Calculated properties

hybrid DFT (HSE06) gives a nearest-neighbor Y(Hf)–H(i) pair in Hf1 O2 (space group Pca21, orthorhombic) (charge -1, spin 1/2, about C1 symmetry, nucleus: O with 1 H at 1.53 Å, 2 Hf at 2.07 to 2.14 Å and 1 Y at 2.19 Å, 1.53 Å from the atom with the most spin) (remark: this charge is never the stable one; the electron may be partly the host's own) an isotropic part of the ¹⁷O hyperfine tensor of -128 MHz, an anisotropic ¹⁷O hyperfine coupling constant b (A∥ = a + 2b) of -44.2 MHz, a CQ(¹⁷O) of -3.95 MHz, an electric field gradient asymmetry parameter of 0.39, a N↑ − N↓ in the atom's Voronoi cell of 0.269 electrons and a PAW-sphere s spin population of the atom of 0.016 electrons. hybrid DFT (HSE06) predicts that a nearest-neighbor C(Al)–La(Al) pair in alpha-Al2O3 (space group R-3c, rhombohedral) (charge +2, spin 1/2, about C1 symmetry, nucleus: O with 4 Al at 1.85 to 1.98 Å, 4.83 Å from the atom with the most spin) has an isotropic part of the ¹⁷O hyperfine tensor of -3.34 MHz, an anisotropic ¹⁷O hyperfine coupling constant b (A∥ = a + 2b) of -3.16 MHz, a CQ(¹⁷O) of 2.22 MHz, an electric field gradient asymmetry parameter of 0.52, a N↑ − N↓ in the atom's Voronoi cell of 0.017 electrons and a PAW-sphere s spin population of the atom of 0.001 electrons. hybrid DFT (HSE06) gives a nearest-neighbor La(Hf)–Ta(Hf) pair in ordered Hf0.5Zr0.5O2 (space group Pc, monoclinic) (polar orthorhombic phase, Hf and Zr in alternate (001) planes, charge +1, spin 1/2, about C1 symmetry, nucleus: O with 2 Hf at 2.03 to 2.15 Å and 1 Zr at 2.16 Å, 4.55 Å from the atom with the most spin) (remark: a lower, rearranged state exists) an isotropic part of the ¹⁷O hyperfine tensor of -3.56 MHz, an anisotropic ¹⁷O hyperfine coupling constant b (A∥ = a + 2b) of -3.92 MHz, a CQ(¹⁷O) of 1.49 MHz, an electric field gradient asymmetry parameter of 0.49, a N↑ − N↓ in the atom's Voronoi cell of 0.022 electrons and a PAW-sphere s spin population of the atom of 0.001 electrons. hybrid DFT (HSE06) gives N on O's site next to Ti on Zr's site in monoclinic ZrO2 (space group P21/c) (charge +2, spin 1/2, on the O site with 3 Zr at a mean 2.09 Å, about C1 symmetry, nucleus: O with 1 N at 1.36 Å, 2 Zr at 2.26 to 2.28 Å and 1 Ti at 2.28 Å, 1.36 Å from the atom with the most spin) an isotropic part of the ¹⁷O hyperfine tensor of -11.7 MHz, an anisotropic ¹⁷O hyperfine coupling constant b (A∥ = a + 2b) of -21.1 MHz, a CQ(¹⁷O) of -11.2 MHz, an electric field gradient asymmetry parameter of 0.41, a N↑ − N↓ in the atom's Voronoi cell of 0.121 electrons and a PAW-sphere s spin population of the atom of 0.002 electrons. r²SCAN on HSE06 geometries predicts that a nearest-neighbor Na(Mg)–H(i) pair in Mg1 O1 (charge -1, spin 1/2, about C3v symmetry, nucleus: O with 1 H at 1.95 Å, 5 Mg at 1.98 to 2.17 Å and 1 Na at 2.30 Å, 1.95 Å from the atom with the most spin, mean of 3 alike) (remark: this charge is never the stable one; in a test radical the isotropic part was over 25% off the all-electron value) has an isotropic part of the ¹⁷O hyperfine tensor of -84.7 MHz and an anisotropic ¹⁷O hyperfine coupling constant b (A∥ = a + 2b) of -18.8 MHz.